Computed values

r2SCAN predicts that an O vacancy with Mg in place of Hf beside it near the interface of monoclinic HfO2(001) on amorphous SiO2 (within monoclinic HfO2, 0.2 Å away from interface no. 1) (remark: one site in one model; a metastable level in HSE06; the defect moves or rebonds away from this site; a nearby site is lower; a lower state of another sort isn't counted; involves a charge at which the stack's own anions bond to each other; the same calculation in HSE06 missed its lab check) has a (+2/+1) charge transition level above the VBM of monoclinic HfO2 of 2.22 eV.